Task: estimate the DFT (PBE) result for rhombohedral NiCo3GeSi3 (space group R3) (under +2.25% shear between [11-20] and [1-100]).
Answer: density of states within about 0.2 eV of the Fermi level 0.400 states/eV per atom

Task: estimate the DFT (PBEsol) result for a two-dimensional structure of FeSe (strained -2% along both in-plane axes) (remark: doubtful).
Answer: density of states within about 0.2 eV of the Fermi level 0.719 states/eV per atom, energy relative to the unstrained cell 8.080 meV/atom and mean in-plane stress, positive in tension -1.893 N/m

Task: estimate the DFT (PBE) result for tetragonal SnGe (space group I-4m2).
Answer: density of states within about 0.2 eV of the Fermi level 0.453 states/eV per atom and mean Fermi velocity 12.11 10⁵ m/s

Q: What does DFT (PBE) give for tetragonal Zn2VLa (space group P4/mmm) (remark: not the ground state; doubtful)?
A: The density of states within about 0.2 eV of the Fermi level is 0.923 states/eV per atom.

Q: What does PW91 give for CaCuO2 (space group P4/mmm)?
A: The density of states within about 0.2 eV of the Fermi level is 0.184 states/eV per atom and the mean Fermi velocity is 6.501 10⁵ m/s.

Q: What does PW91 give for trigonal NiTeSe (space group P3m1) (-1% strain applied along the [0001] axis)?
A: The density of states within about 0.2 eV of the Fermi level is 0.484 states/eV per atom, the mean Fermi velocity is 5.227 10⁵ m/s, the energy relative to the unstrained cell is 0.397 meV/atom and the uniaxial stress, positive in tension is -0.486 GPa.

Q: What does DFT (PBE) give for rutile WO2 ((001) in-plane biaxial strain of +2.4%) (remark: doubtful)?
A: The density of states within about 0.2 eV of the Fermi level is 0.231 states/eV per atom.

Task: estimate the DFT (PBEsol) result for cubic RuZrBa2O6 (space group Fm-3m) (in the Ba2TiRuO6 lattice).
Answer: density of states within about 0.2 eV of the Fermi level 0.248 states/eV per atom, spin polarisation near the Fermi level -71.22 %, shear modulus (Hill average) 118.1 GPa, Young's modulus (Hill average) 305.4 GPa, elastic constant C11 477.0 GPa and elastic constant C12 130.2 GPa

Q: What does DFT (r2SCAN) give for B20 CrSi ((001) in-plane biaxial strain of +1%)?
A: The density of states within about 0.2 eV of the Fermi level is 0.988 states/eV per atom, the energy relative to the unstrained cell is 3.344 meV/atom and the mean in-plane stress, positive in tension is 4.490 GPa.

Task: estimate the DFT (PBEsol) result for cubic PtSi (space group Pm-3m).
Answer: density of states within about 0.2 eV of the Fermi level 0.327 states/eV per atom, mean Fermi velocity 9.716 10⁵ m/s and energy relative to the Pnma structure 445.1 meV/atom

Task: estimate the DFT (LDA) result for Pt2Mo-type Ni2V.
Answer: density of states within about 0.2 eV of the Fermi level 0.854 states/eV per atom and mean Fermi velocity 3.508 10⁵ m/s

Q: What does rev-vdW-DF2 give for InBNP (space group P-6m2)?
A: The density of states within about 0.2 eV of the Fermi level is 0.864 states/eV per atom.

Q: What does DFT (r2SCAN) give for cubic TlMn2V (space group Fm-3m) (remark: doubtful)?
A: The density of states within about 0.2 eV of the Fermi level is 0.586 states/eV per atom, the mean Fermi velocity is 3.859 10⁵ m/s, the spin polarisation near the Fermi level is -31.04 %, the shear modulus (Hill average) is 26.94 GPa, the Young's modulus (Hill average) is 73.31 GPa and the elastic constant C11 is 94.11 GPa.

Q: What does PBEsol+D3 give for In (space group I41/amd)?
A: The density of states within about 0.2 eV of the Fermi level is 0.529 states/eV per atom and the mean Fermi velocity is 13.16 10⁵ m/s.

Q: What does DFT (PBE) give for monoclinic Nb3HfSi4 (space group Pm)?
A: The density of states within about 0.2 eV of the Fermi level is 0.527 states/eV per atom.

Task: estimate the r²SCAN+rVV10 result for hexagonal InAg (space group P-6m2) ((11-20) in-plane biaxial strain of -2%).
Answer: density of states within about 0.2 eV of the Fermi level 0.274 states/eV per atom and mean Fermi velocity 11.53 10⁵ m/s

Q: What does DFT (LDA) give for trigonal AlNi2 (space group P-3m1) ((11-20) in-plane biaxial strain of +2%)?
A: The density of states within about 0.2 eV of the Fermi level is 0.520 states/eV per atom, the energy relative to the unstrained cell is 9.557 meV/atom and the mean in-plane stress, positive in tension is 6.796 GPa.

Task: estimate the SCAN result for tetragonal BiNa (space group P4/mmm).
Answer: density of states within about 0.2 eV of the Fermi level 0.355 states/eV per atom and mean Fermi velocity 11.35 10⁵ m/s

Q: What does DFT (r2SCAN) give for hexagonal Bi (space group P6_3/mmc)?
A: The density of states within about 0.2 eV of the Fermi level is 0.603 states/eV per atom and the mean Fermi velocity is 12.53 10⁵ m/s.

Q: What does PW91 give for cubic Cr3Te (space group Fm-3m) (remark: doubtful)?
A: The density of states within about 0.2 eV of the Fermi level is 1.133 states/eV per atom, the mean Fermi velocity is 2.113 10⁵ m/s and the largest spin moment on one atom is 2.163 μB.

Q: What does DFT (PBEsol) give for tetragonal Pb2Ti2Ca (space group P4/nmm) (at a pressure of 4 GPa)?
A: The density of states within about 0.2 eV of the Fermi level is 1.615 states/eV per atom.

Task: estimate the WC result for rhombohedral PtFe2 (space group R32) (in the Ru2Pt lattice).
Answer: density of states within about 0.2 eV of the Fermi level 1.160 states/eV per atom, spin polarisation near the Fermi level -67.78 % and largest spin moment on one atom 2.827 μB

Q: What does DFT (PBEsol) give for CrZnSe2 (space group P3m1)?
A: The density of states within about 0.2 eV of the Fermi level is 0.391 states/eV per atom, the mean Fermi velocity is 3.012 10⁵ m/s, the spin polarisation near the Fermi level is 100 % and the largest spin moment on one atom is 3.565 μB.

Q: What does DFT (PBEsol) give for tetragonal PbSiGe2 (space group P-4m2) (in the SnSiGe2 lattice)?
A: The density of states within about 0.2 eV of the Fermi level is 0.080 states/eV per atom.

Task: estimate the PBE+U result for rhombohedral Fe2BiMnO6 (space group R3) (remark: not the ground state).
Answer: density of states within about 0.2 eV of the Fermi level 0.249 states/eV per atom, spin polarisation near the Fermi level -17.48 % and largest spin moment on one atom 4.075 μB

Task: estimate the rVV10 result for hexagonal Zn4As2Se (space group P-6m2).
Answer: density of states within about 0.2 eV of the Fermi level 0.081 states/eV per atom

Q: What does DFT (r2SCAN) give for monoclinic Sn4CuAu2Co (space group P2/m) (+1.5% strain applied along the [001] axis)?
A: The density of states within about 0.2 eV of the Fermi level is 0.489 states/eV per atom, the energy relative to the unstrained cell is 1.386 meV/atom and the uniaxial stress, positive in tension is 1.387 GPa.

Task: estimate the DFT (PBEsol) result for NbCrN2 (space group Pmm2) (+2.4% uniaxial strain along [001], other dimensions held).
Answer: density of states within about 0.2 eV of the Fermi level 0.482 states/eV per atom, mean Fermi velocity 2.529 10⁵ m/s, energy relative to the unstrained cell 10.25 meV/atom and uniaxial stress, positive in tension 14.56 GPa

Task: estimate the GFN1-xTB (tight binding) result for rhombohedral TaSi4C3Ge2 (space group R3m).
Answer: density of states within about 0.2 eV of the Fermi level 0.450 states/eV per atom

Task: estimate the DFT (r2SCAN) result for FePt2Pd (space group P4/mmm) (on the lattice of FePt2Ni).
Answer: density of states within about 0.2 eV of the Fermi level 0.687 states/eV per atom, mean Fermi velocity 4.220 10⁵ m/s, spin polarisation near the Fermi level -28.82 % and largest spin moment on one atom 3.468 μB

Q: What does DFT (PBE) give for NdS (space group Fm-3m) (-1.2% uniaxial strain along [001])?
A: The density of states within about 0.2 eV of the Fermi level is 1.782 states/eV per atom, the mean Fermi velocity is 1.337 10⁵ m/s, the spin polarisation near the Fermi level is 84.01 %, the largest spin moment on one atom is 3.346 μB, the energy relative to the unstrained cell is 1.786 meV/atom and the uniaxial stress, positive in tension is -2.109 GPa.

Q: What does DFT (PBE) give for monoclinic Ni2PdRuGe4 (space group Pm) ((001) in-plane biaxial strain of -0.75%)?
A: The density of states within about 0.2 eV of the Fermi level is 0.333 states/eV per atom, the energy relative to the unstrained cell is 1.029 meV/atom and the mean in-plane stress, positive in tension is -1.457 GPa.